Relaxed structures from a DFT study of Ga on Al's site at the Sb core of the 90° Shockley partial in AlSb (F-43m)

They can include metastable forms and reference structures, such as a clean host or a free molecule. Learned potentials proposed many of the starting structures, and made any amorphous part.

The host after the guest has left (288 Al and 288 Sb atoms), relaxed in r2SCAN:
576
Lattice="21.3824 -21.4636 0.0156 23.9224 21.4636 -0.0279 0 0 17.4789" pbc="T T T"
Sb 27.086 -11.157 0.011
Al 22.083 -10.291 0.007
Al 29.598 -10.29 0.001
Sb 22.128 -7.612 0.017
Sb 29.618 -7.623 0.028
Al 9.373 -6.666 0.005
Al 17.097 -6.701 0.001
Al 24.652 -6.706 0.022
Sb 9.28 -3.987 0.006
Sb 17.232 -4.024 0.002
Sb 24.782 -4.029 0.032
Al 19.801 -3.138 0.016
Al 27.302 -3.112 0.038
Sb 20.172 -0.478 0.015
Sb 27.605 -0.44 0.045
Al 22.698 0.449 0.012
Al 30.119 0.496 0.044
Sb 23.02 3.114 0.022
Sb 15.631 3.252 0.003
Al 25.551 4.036 0.032
Al 18.126 4.062 0.018
Sb 18.203 6.716 0.018
Sb 25.681 6.712 0.017
Sb 33.284 6.679 0.046
Al 20.703 7.597 0.013
Al 28.211 7.614 0.026
Sb 13.209 10.241 -0.001
Sb 20.731 10.263 0.007
Sb 28.259 10.293 0.002
Al 15.723 11.077 0.04
Al 23.23 11.178 -0.005
Al 30.792 11.188 0.008
Sb 30.771 13.871 -0.017
Al 18.188 14.638 -0.021
Al 32.13 -6.782 0.052
Sb 32.185 -4.113 0.09
Sb 3.771 -0.453 0.07
Al 8.658 0.429 0.052
Sb 30.596 3.142 0.054
Al 33.192 3.986 0.114
Sb 15.706 13.73 0.089
Al 34.697 -3.341 0.216
Al 15.102 0.662 0.33
Sb 35.061 -0.713 0.659
Al 12.733 0.653 1.406
Sb 37.763 -0.667 1.821
Sb 13.33 -3.894 2.016
Al 42.699 0.455 2.024
Sb 18.45 -18.336 2.129
Al 13.267 -6.6 2.109
Al 38.226 -3.302 2.131
Sb 11.933 3.161 2.06
Al 37.125 3.873 2.149
Al 7.06 4.076 2.132
Sb 37.111 6.597 2.15
Al 9.469 7.629 2.127
Sb 21.794 17.415 2.116
Al 24.28 18.333 2.121
Sb 23.863 20.998 2.094
Al 20.972 -17.431 2.157
Sb 20.853 -14.758 2.172
Sb 28.358 -14.726 2.17
Al 15.734 -13.902 2.171
Al 23.371 -13.864 2.182
Sb 15.742 -11.198 2.174
Sb 23.336 -11.189 2.189
Sb 30.824 -11.183 2.181
Al 33.345 -10.373 2.2
Al 18.285 -10.291 2.189
Al 25.846 -10.283 2.199
Al 10.693 -10.234 2.195
Sb 33.337 -7.726 2.217
Sb 18.333 -7.601 2.203
Sb 25.879 -7.611 2.207
Sb 10.712 -7.52 2.186
Al 20.879 -6.714 2.205
Al 28.391 -6.726 2.21
Sb 28.484 -4.05 2.222
Sb 5.495 -3.99 2.183
Sb 21.014 -4.034 2.22
Al 15.979 -3.075 2.168
Al 23.557 -3.123 2.218
Al 8.023 -3.039 2.228
Sb 23.858 -0.453 2.233
Sb 31.238 -0.491 2.223
Al 19.057 0.426 2.242
Al 5.098 0.46 2.226
Al 26.388 0.481 2.224
Sb 4.599 3.116 2.162
Sb 19.296 3.1 2.206
Sb 26.798 3.14 2.226
Al 21.803 4.01 2.215
Al 14.378 4.137 2.159
Sb 21.927 6.685 2.2
Sb 29.48 6.719 2.218
Sb 14.446 6.78 2.196
Al 16.964 7.578 2.205
Al 24.436 7.607 2.204
Al 32.036 7.59 2.242
Sb 16.98 10.231 2.219
Sb 24.484 10.286 2.184
Sb 32.082 10.291 2.197
Al 19.473 11.136 2.189
Al 27.001 11.198 2.186
Sb 19.438 13.804 2.175
Sb 26.981 13.879 2.163
Al 21.92 14.738 2.153
Al 29.505 14.792 2.17
Al 35.834 -6.887 2.3
Al 30.988 -3.171 2.253
Sb 16.558 -0.455 2.269
Sb 34.48 3.01 2.3
Al 29.361 4.038 2.252
Sb 35.787 -4.235 2.425
Sb 7.7 -0.366 2.401
Al 33.708 0.424 2.647
Sb 12.778 -0.41 3.94
Al 38.885 0.448 4.114
Sb 41.471 -0.468 4.19
Sb 22.236 -18.337 4.339
Sb 17.056 -14.765 4.347
Sb 14.51 -7.524 4.332
Sb 39.476 -4.103 4.339
Al 4.143 -3.125 4.349
Al 12.172 -3.006 4.261
Sb 3.75 -0.458 4.334
Al 1.214 0.458 4.284
Sb 15.546 3.102 4.326
Sb 38.538 3.105 4.3
Al 41.084 4.02 4.29
Al 10.731 4.115 4.267
Sb 10.714 6.772 4.301
Al 35.861 7.561 4.35
Sb 23.18 13.843 4.338
Al 25.685 14.752 4.339
Sb 25.56 17.427 4.308
Al 20.541 18.33 4.292
Al 24.74 -17.436 4.36
Sb 24.618 -14.766 4.367
Al 19.588 -13.866 4.358
Al 27.119 -13.869 4.37
Sb 11.958 -11.188 4.372
Sb 19.562 -11.187 4.367
Sb 27.072 -11.203 4.379
Al 22.09 -10.294 4.376
Al 29.577 -10.331 4.373
Al 14.486 -10.234 4.351
Sb 29.573 -7.677 4.393
Sb 22.134 -7.616 4.384
Al 32.092 -6.897 4.4
Al 17.077 -6.665 4.387
Al 24.654 -6.708 4.392
Al 9.457 -6.541 4.376
Sb 32.08 -4.26 4.405
Sb 17.178 -3.977 4.405
Sb 24.783 -4.033 4.401
Sb 9.487 -3.809 4.379
Al 19.772 -3.119 4.407
Al 27.301 -3.127 4.409
Sb 27.576 -0.454 4.412
Al 15.279 0.415 4.426
Al 30.077 0.465 4.383
Sb 23.032 3.114 4.405
Sb 30.644 3.102 4.435
Sb 8.234 3.257 4.351
Al 18.052 3.984 4.382
Al 25.561 4.039 4.413
Sb 33.311 6.64 4.433
Sb 18.17 6.656 4.387
Sb 25.695 6.719 4.391
Al 13.21 7.632 4.378
Al 20.673 7.562 4.38
Al 28.226 7.631 4.397
Sb 20.717 10.234 4.366
Sb 13.206 10.281 4.39
Sb 28.287 10.319 4.372
Al 15.729 11.084 4.404
Al 23.214 11.165 4.364
Al 30.824 11.237 4.373
Sb 15.719 13.732 4.439
Sb 30.839 13.941 4.35
Al 18.184 14.685 4.356
Sb 20.149 -0.458 4.493
Al 22.7 0.447 4.462
Al 33.271 3.932 4.501
Al 34.506 -3.32 4.6
Al 8.823 0.668 4.683
Sb 33.994 -0.699 5.125
Al 11.181 0.651 5.775
Sb 31.388 -0.657 6.417
Sb 37.92 -0.52 6.358
Al 42.778 0.46 6.38
Sb 11.903 3.165 6.436
Sb 18.449 -18.337 6.506
Al 20.973 -17.436 6.528
Sb 20.855 -14.76 6.546
Al 15.795 -13.842 6.536
Sb 15.772 -11.154 6.531
Al 13.263 -6.6 6.539
Sb 5.464 -4.019 6.528
Sb 13.318 -3.893 6.537
Al 38.23 -3.204 6.51
Al 7.981 -3.061 6.54
Sb 4.587 3.126 6.536
Al 14.397 4.031 6.522
Al 37.271 4.016 6.538
Sb 14.428 6.7 6.547
Sb 37.189 6.701 6.529
Al 9.476 7.62 6.503
Sb 24.477 10.279 6.549
Al 19.469 11.115 6.544
Al 26.994 11.187 6.549
Sb 19.45 13.782 6.517
Sb 26.966 13.866 6.525
Al 21.926 14.738 6.518
Al 29.489 14.771 6.524
Sb 21.811 17.418 6.477
Al 24.298 18.339 6.492
Sb 23.953 21.014 6.455
Sb 28.355 -14.718 6.572
Al 23.373 -13.869 6.556
Sb 23.334 -11.193 6.564
Sb 30.829 -11.183 6.557
Al 18.313 -10.271 6.553
Al 25.843 -10.292 6.564
Al 33.338 -10.333 6.591
Al 10.695 -10.236 6.557
Sb 33.334 -7.681 6.609
Sb 18.359 -7.592 6.556
Sb 25.871 -7.622 6.578
Sb 10.71 -7.523 6.558
Al 35.847 -6.874 6.629
Al 28.384 -6.755 6.583
Al 20.902 -6.707 6.572
Sb 28.458 -4.089 6.6
Sb 21.046 -4.033 6.578
Al 30.97 -3.291 6.587
Al 23.592 -3.121 6.598
Al 15.934 -3.044 6.612
Sb 23.969 -0.458 6.625
Sb 7.368 -0.442 6.632
Al 4.877 0.45 6.565
Al 26.502 0.475 6.642
Sb 19.264 3.093 6.576
Sb 26.821 3.141 6.599
Al 21.783 4 6.578
Al 29.382 4.031 6.602
Al 7.059 4.085 6.562
Sb 21.916 6.678 6.566
Sb 29.49 6.714 6.582
Al 16.94 7.553 6.568
Al 24.427 7.6 6.568
Al 32.04 7.597 6.594
Sb 16.971 10.212 6.58
Sb 32.083 10.297 6.559
Sb 35.824 -4.222 6.691
Al 18.835 0.436 6.659
Sb 34.735 3.091 6.681
Sb 16.223 -0.374 6.788
Al 35.508 0.51 6.928
Sb 11.142 -0.432 8.29
Al 39.192 0.451 8.473
Sb 39.513 -4.164 8.644
Al 11.796 -3.03 8.619
Sb 41.684 -0.476 8.605
Al 10.74 4.1 8.634
Sb 22.233 -18.337 8.72
Al 24.735 -17.434 8.736
Sb 24.629 -14.756 8.742
Sb 17.069 -14.746 8.725
Al 19.599 -13.851 8.736
Al 27.118 -13.815 8.745
Sb 11.961 -11.171 8.746
Sb 19.569 -11.169 8.744
Al 14.502 -10.26 8.723
Al 29.606 -10.277 8.743
Sb 14.547 -7.568 8.702
Al 9.372 -6.665 8.743
Al 17.105 -6.693 8.744
Sb 9.276 -3.986 8.744
Sb 17.241 -4.017 8.747
Al 4.175 -3.114 8.726
Al 1.234 0.457 8.714
Sb 8.294 3.121 8.716
Sb 38.583 3.081 8.705
Sb 15.626 3.251 8.743
Al 41.105 4.037 8.685
Sb 10.705 6.755 8.687
Al 13.211 7.601 8.731
Al 20.699 7.598 8.747
Al 35.873 7.584 8.72
Sb 13.206 10.256 8.749
Sb 20.731 10.263 8.732
Sb 28.261 10.291 8.738
Al 23.228 11.182 8.731
Al 30.792 11.19 8.74
Sb 23.194 13.858 8.707
Sb 30.768 13.873 8.718
Al 18.201 14.639 8.695
Al 25.7 14.764 8.709
Sb 25.584 17.439 8.682
Al 20.569 18.305 8.666
Sb 27.093 -11.15 8.752
Al 22.099 -10.278 8.751
Sb 22.146 -7.598 8.763
Sb 29.635 -7.607 8.768
Al 24.674 -6.695 8.771
Al 32.147 -6.745 8.793
Sb 32.215 -4.063 8.808
Sb 24.824 -4.014 8.786
Al 19.812 -3.132 8.766
Al 27.36 -3.105 8.8
Sb 20.192 -0.473 8.77
Sb 27.869 -0.45 8.759
Sb 3.781 -0.449 8.802
Al 8.647 0.431 8.788
Al 22.726 0.448 8.783
Al 30.496 0.448 8.798
Sb 23.026 3.117 8.766
Sb 30.714 3.118 8.762
Al 25.558 4.036 8.772
Al 33.316 3.952 8.831
Al 18.119 4.066 8.759
Sb 18.198 6.719 8.757
Sb 25.682 6.712 8.757
Sb 33.33 6.657 8.769
Al 28.214 7.61 8.759
Al 15.724 11.083 8.762
Sb 15.714 13.736 8.786
Al 34.748 -3.303 8.928
Al 15.091 0.662 9.069
Sb 35.343 -0.687 9.341
Al 12.723 0.653 10.144
Sb 37.98 -0.722 10.518
Al 13.266 -6.597 10.85
Sb 13.327 -3.892 10.755
Al 42.822 0.478 10.81
Sb 11.929 3.163 10.799
Sb 18.471 -18.326 10.894
Al 20.989 -17.42 10.91
Sb 20.868 -14.747 10.919
Sb 28.361 -14.719 10.912
Al 15.759 -13.881 10.912
Al 23.384 -13.851 10.926
Sb 15.756 -11.18 10.916
Sb 23.354 -11.174 10.933
Sb 30.828 -11.169 10.926
Al 18.299 -10.277 10.93
Al 25.865 -10.263 10.942
Al 33.342 -10.341 10.949
Al 10.694 -10.228 10.935
Sb 18.347 -7.589 10.945
Sb 10.71 -7.515 10.926
Al 20.895 -6.702 10.948
Sb 5.49 -3.989 10.923
Al 38.313 -3.363 10.852
Al 15.975 -3.073 10.907
Al 26.565 0.459 10.946
Sb 4.598 3.119 10.904
Sb 19.293 3.106 10.944
Sb 26.834 3.132 10.944
Al 37.191 3.913 10.899
Al 21.799 4.019 10.949
Al 29.4 4.014 10.949
Al 7.059 4.081 10.874
Al 14.375 4.139 10.898
Sb 37.142 6.628 10.896
Sb 21.923 6.693 10.936
Sb 29.496 6.702 10.934
Sb 14.444 6.78 10.934
Al 9.47 7.639 10.87
Al 16.96 7.585 10.942
Al 24.433 7.613 10.938
Al 32.046 7.59 10.948
Sb 16.977 10.238 10.949
Sb 24.48 10.291 10.921
Sb 32.085 10.292 10.922
Al 19.477 11.123 10.917
Al 26.999 11.2 10.92
Sb 19.451 13.785 10.888
Sb 26.978 13.881 10.901
Al 21.93 14.728 10.893
Al 29.503 14.793 10.907
Sb 21.816 17.402 10.857
Al 24.299 18.327 10.866
Sb 23.947 21 10.861
Sb 33.339 -7.684 10.972
Sb 25.914 -7.588 10.952
Al 35.861 -6.919 11.01
Al 28.431 -6.692 10.957
Sb 21.042 -4.022 10.963
Sb 28.573 -4.01 10.983
Al 23.593 -3.11 10.965
Al 31.098 -3.12 11.016
Al 8.019 -3.038 10.968
Sb 16.55 -0.453 11.005
Sb 23.98 -0.446 10.962
Al 19.046 0.433 10.977
Al 5.095 0.463 10.971
Sb 35.866 -4.281 11.097
Sb 31.591 -0.461 11.091
Sb 7.696 -0.366 11.141
Sb 34.561 3.085 11.074
Al 34.155 0.453 11.395
Sb 12.772 -0.409 12.677
Al 38.973 0.42 12.792
Sb 41.539 -0.476 12.928
Al 12.168 -3.005 13
Al 41.077 4.012 13.049
Al 10.73 4.114 13.007
Sb 10.714 6.771 13.039
Al 20.57 18.315 13.034
Sb 22.249 -18.331 13.092
Al 24.751 -17.425 13.107
Sb 17.051 -14.772 13.093
Sb 24.632 -14.752 13.11
Al 19.586 -13.867 13.103
Al 27.133 -13.846 13.112
Sb 11.958 -11.184 13.113
Sb 19.566 -11.186 13.109
Sb 27.098 -11.172 13.122
Al 22.096 -10.287 13.117
Al 29.603 -10.282 13.117
Al 14.486 -10.234 13.092
Sb 22.151 -7.608 13.124
Sb 29.629 -7.613 13.143
Sb 14.511 -7.523 13.072
Al 17.077 -6.664 13.125
Al 24.675 -6.692 13.133
Al 9.454 -6.54 13.116
Sb 39.535 -4.189 13.055
Sb 17.178 -3.976 13.14
Sb 24.83 -4.016 13.143
Sb 9.483 -3.808 13.119
Al 4.145 -3.129 13.097
Al 19.771 -3.115 13.136
Sb 3.767 -0.459 13.094
Al 1.241 0.463 13.063
Sb 15.546 3.103 13.062
Sb 23.038 3.118 13.129
Sb 38.533 3.063 13.062
Sb 8.233 3.256 13.091
Al 18.05 3.992 13.119
Al 25.571 4.037 13.127
Sb 18.167 6.664 13.125
Sb 25.697 6.718 13.116
Al 13.21 7.632 13.115
Al 20.672 7.567 13.12
Al 28.229 7.626 13.114
Al 35.858 7.567 13.087
Sb 20.714 10.238 13.108
Sb 13.206 10.28 13.125
Sb 28.286 10.315 13.1
Al 15.732 11.077 13.143
Al 23.213 11.163 13.105
Al 30.823 11.234 13.103
Sb 23.18 13.84 13.085
Sb 30.837 13.939 13.086
Al 18.211 14.619 13.084
Al 25.685 14.749 13.083
Sb 25.562 17.423 13.06
Al 32.144 -6.772 13.164
Sb 32.212 -4.098 13.207
Al 27.36 -3.1 13.162
Sb 20.16 -0.455 13.209
Sb 27.744 -0.436 13.17
Al 15.272 0.416 13.162
Al 22.717 0.449 13.153
Al 30.296 0.483 13.225
Sb 30.635 3.143 13.171
Al 33.223 3.997 13.229
Sb 33.3 6.686 13.157
Sb 15.726 13.722 13.175
Al 34.734 -3.347 13.314
Al 8.819 0.666 13.426
Sb 35.17 -0.715 13.694
Al 11.179 0.65 14.517
Sb 37.844 -0.713 14.881
Al 42.755 0.455 15.146
Al 38.271 -3.349 15.218
Sb 11.905 3.163 15.174
Al 9.476 7.617 15.241
Sb 21.807 17.414 15.236
Al 24.294 18.336 15.243
Sb 23.934 21.011 15.216
Sb 18.452 -18.341 15.254
Al 20.975 -17.433 15.274
Sb 20.856 -14.757 15.289
Sb 28.356 -14.718 15.312
Al 15.74 -13.894 15.273
Al 23.376 -13.86 15.296
Sb 15.746 -11.193 15.27
Sb 23.345 -11.181 15.303
Sb 30.827 -11.186 15.296
Al 18.291 -10.294 15.289
Al 25.856 -10.268 15.302
Al 33.335 -10.342 15.325
Al 10.692 -10.235 15.297
Sb 33.335 -7.692 15.348
Sb 18.346 -7.61 15.292
Sb 25.901 -7.593 15.319
Sb 10.709 -7.523 15.297
Al 20.89 -6.717 15.304
Al 28.417 -6.695 15.327
Al 13.261 -6.601 15.278
Sb 5.466 -4.025 15.273
Sb 21.034 -4.041 15.305
Sb 13.318 -3.894 15.274
Al 7.981 -3.063 15.284
Al 23.579 -3.125 15.316
Al 15.933 -3.044 15.347
Sb 23.939 -0.46 15.323
Al 4.885 0.45 15.321
Al 26.459 0.481 15.317
Sb 4.593 3.126 15.28
Sb 19.267 3.095 15.309
Sb 26.8 3.147 15.325
Al 37.14 3.892 15.265
Al 14.4 4.027 15.26
Al 21.789 4.001 15.308
Al 7.063 4.085 15.302
Al 29.349 4.058 15.339
Sb 37.122 6.611 15.263
Sb 14.431 6.696 15.282
Sb 21.918 6.68 15.304
Sb 29.475 6.735 15.314
Al 16.94 7.556 15.311
Al 24.432 7.596 15.302
Al 32.025 7.615 15.331
Sb 16.969 10.216 15.328
Sb 24.477 10.275 15.289
Sb 32.077 10.309 15.297
Al 19.471 11.11 15.296
Al 26.996 11.18 15.286
Sb 19.448 13.774 15.281
Sb 26.967 13.859 15.266
Al 21.924 14.734 15.267
Al 29.49 14.764 15.266
Al 35.856 -6.931 15.39
Sb 28.547 -4.016 15.353
Al 31.065 -3.121 15.39
Sb 7.373 -0.445 15.382
Al 18.836 0.437 15.378
Sb 34.509 3.058 15.433
Sb 35.845 -4.297 15.49
Sb 31.476 -0.454 15.46
Sb 16.223 -0.373 15.519
Al 34.046 0.425 15.793
Sb 11.151 -0.433 17.032
Al 38.898 0.41 17.172
Sb 41.477 -0.481 17.284
Sb 14.541 -7.579 17.438
Sb 39.485 -4.163 17.438
Al 11.799 -3.031 17.359
Sb 38.512 3.06 17.418
Al 41.06 4.011 17.408
Al 10.744 4.096 17.373
Sb 10.707 6.75 17.424
Sb 25.583 17.435 17.428
Al 20.533 18.316 17.406
Sb 22.237 -18.34 17.459
Al 24.737 -17.435 17.475
Sb 17.036 -14.771 17.459
Sb 24.626 -14.759 17.48
Al 19.574 -13.868 17.47
Al 27.115 -13.82 17.483
Sb 11.95 -11.189 17.482
Sb 19.552 -11.186 17.48
Al 14.49 -10.274 17.46
Al 4.174 -3.117 17.469
Al 1.22 0.453 17.463
Sb 8.298 3.118 17.455
Al 13.214 7.59 17.466
Al 35.842 7.56 17.456
Sb 23.192 13.855 17.454
Al 25.7 14.76 17.452
